Simulation summary

Q: What does HSE give for triclinic Ba4Sn3GeO12 (space group P1, triclinic)?
A: The ΔE_f is -2.22 eV atom⁻¹.

Q: What does OFR2 give for a Sn atom occupying a Ga lattice site in rhombohedral Ca2Mg3Ga (space group R-3m, rhombohedral) (1 in 4)?
A: The N(E) within ~0.4 eV of E_F is 0.597 states/eV per atom.

Task: estimate the HSEsol result for a (11-20) film of FrLuSe2 (about 8 Å thick (on the ordered crystal's own axes), with Rb for the outermost Fr).
Answer: theoretical energy band gap 2.76 eV

Task: estimate the HISS result for a Ni atom occupying a Cd lattice site in cinnabar cadmium telluride (space group P3_121, trigonal) (8.33% Ni).
Answer: theoretical largest energy gap near the Fermi level 1.234 eV and theoretical electronic gap between occupied and empty levels 1.234 eV
When undoped CdTe (phase not stated) is measured, the band gap is 1.5 eV (bulk crystal).

Q: What does r²SCAN+rVV10 give for As substituting for P in H2MnPCO6 (space group C2/m) (1 in 4) (remark: doubtful: it includes the strain energy of another functional's geometry)?
A: The substitution energy is 3.94 eV.

Task: estimate the BEEF-vdW result for a Sn atom occupying a Nb lattice site in A15 Nb3Si (space group Pm-3n, cubic) (1 in 24).
Answer: N(E) within ~0.4 eV of E_F 0.858 states/eV per atom

Q: What does GGA-PBEsol give for tetragonal Nb4VGe3 (space group I4/mcm, tetragonal)?
A: The bulk modulus B_0 is 197 GPa.

Task: estimate the r²SCAN result for a Ga atom occupying a Mg lattice site in orthorhombic Ca3MgO4 (space group Cmmm, orthorhombic) (1 in 4).
Answer: length of lattice vector a 6.620 Å, unit-cell parameter b 9.378 Å, lattice constant c 3.343 Å, average distance from the dopant site to its 6 nearest neighbors 2.428 Å and volume change per atom 2.048 %

Task: estimate the r²SCAN result for a neutral O vacancy (site 1 of 7) in monoclinic Mg3CdZn3O7 (space group Cm, monoclinic) (28-atom cell, from the pure elements).
Answer: defect formation energy 3.61 eV

Task: estimate the GGA-PBEsol result for the (101) surface of Zr2BiO2 (space group I4/mmm) (10.6 Å film).
Answer: E_surf 1.33 J m⁻²

Task: estimate the r²SCAN+rVV10 result for the (010) surface of IrIn2BiO8 (space group Cmmm) (10.4 Å film) (remark: not the ground state).
Answer: IP 6.48 eV

Q: What does HSE give for the (100) face of orthorhombic Mo2CoB2 (space group Immm, orthorhombic) (11.0 Å film) (remark: doubtful: it includes the strain energy of another functional's geometry)?
A: The E_surf is 4.33 J m⁻².

Q: What does GGA-PBEsol give for the (110) face of monoclinic Cs2ZrCl4Br2 (space group C2/m, monoclinic) (12.7 Å film)?
A: The electron affinity (EA) is 2.79 eV.

Task: estimate the HISS result for the (100) face of tetragonal Fe4Ni5 (space group I4/mmm, tetragonal) (15.0 Å film) (remark: doubtful).
Answer: spin polarization ratio near the Fermi energy 24.07 %

Task: estimate the GGA-PBEsol result for a Te atom occupying a P lattice site (next to 1 Si) in triclinic ZrSiP2 (space group P1, triclinic) (1 in 14).
Answer: substitution energy 1.68 eV

Q: What does r²SCAN give for the (110) face of orthorhombic Ga2NP (space group Pmc2_1, orthorhombic) (12.1 Å film)?
A: The theoretical energy band gap is 1.49 eV.

Task: estimate the HSE result for a Te atom occupying a S lattice site in orthorhombic Mg3S2Se (space group Immm, orthorhombic) (1 in 18).
Answer: theoretical largest energy gap near the Fermi level 2.949 eV and theoretical electronic gap between occupied and empty levels 2.949 eV

Task: estimate the HSE result for tetragonal YRu4P2 (space group P4_2/mnm, tetragonal).
Answer: theoretical energy band gap 0.00 eV

Task: estimate the HSE result for a Ga atom occupying a Mg lattice site in hexagonal MgCuP (space group P6_3/mmc, hexagonal) (1 in 24).
Answer: N(E) within ~0.4 eV of E_F 0.068 states/eV per atom

Q: What does HISS+SOC give for the (11-20) face of rhombohedral MgHg3S3Se (space group R3m, rhombohedral) (6.3 Å film)?
A: The theoretical energy band gap is 2.36 eV.

Task: estimate the EAM (force field) result for rhombohedral TiAlCu3 (space group R3m, rhombohedral).
Answer: highest Γ-point phonon frequency of the simulation cell 282.9 cm⁻¹

Task: estimate the r²SCAN result for the (11-20) face of rhombohedral Y2PtTe (space group R-3m, rhombohedral) (10.2 Å film).
Answer: mean NN distance 2.830 Å, film thickness (nucleus to nucleus) 8.796 Å and shortest interatomic distance d_min 2.668 Å

Q: What does GGA-PBEsol give for the (11-20) face of rhombohedral NaYSSe (space group R3m, rhombohedral) (4.0 Å film)?
A: The electron affinity (EA) is 2.69 eV.

Q: What does GGA-PBEsol give for monoclinic YNi11Si (space group C2/m, monoclinic)?
A: The length of lattice vector a is 4.606 Å, the unit-cell parameter b is 11.41 Å and the lattice constant c is 6.121 Å.

Task: estimate the WC result for Sn substituting for Ta in double perovskite Sr2AlTaO6 (space group Fm-3m) (1 in 4) (remark: doubtful).
Answer: net spin magnetisation per cell 0.293 μB and maximum spin magnetic moment on a single atom 0.022 μB

Task: estimate the r²SCAN result for neutral antisite Pt on the Mg sublattice in orthorhombic MgHfPt2Bi2 (space group Fdd2, orthorhombic) (24-atom cell) (remark: doubtful: the result may have an error that comes from the set-up or the analysis).
Answer: average displacement of first-nearest-neighbor atoms away from the defect site -0.012 Å

Q: What does GAM give for a sheet of CdMn2Br6?
A: The maximum spin magnetic moment on a single atom is 4.532 μB.

Task: estimate the r²SCAN result for the (010) face of monoclinic InAlPAs (space group Cm, monoclinic) (6.1 Å film).
Answer: IP 5.55 eV

Q: What does SevenNet-l3i5 (machine-learned potential) give for neutral antisite Ni on the Rh sublattice in rhombohedral Ba2RhNi (space group R3m, rhombohedral) (28-atom cell, from the pure elements)?
A: The defect formation energy is 0.64 eV.

Q: What does SOGGA give for the (110) surface of Ta3VW2 (space group P4/mmm) (9.0 Å film)?
A: The theoretical energy band gap is 0.00 eV.

Q: What does r²SCAN give for NaIrS2 (space group P-3m1)?
A: The directionally averaged hole effective mass (harmonic mean) is 0.914 mₑ.

Q: What does HSE give for a neutral Cu vacancy in tetragonal Ag2Cu (space group P4/mmm, tetragonal) (24-atom cell)?
A: The N(E) within ~0.4 eV of E_F is 0.235 states/eV per atom.